formula; space group; case; method; remark; E − E(FM start) [meV per V atom]
VPbO2; R-3m; spins tetrahedral; GGA-PBEsol; doubtful; 71.32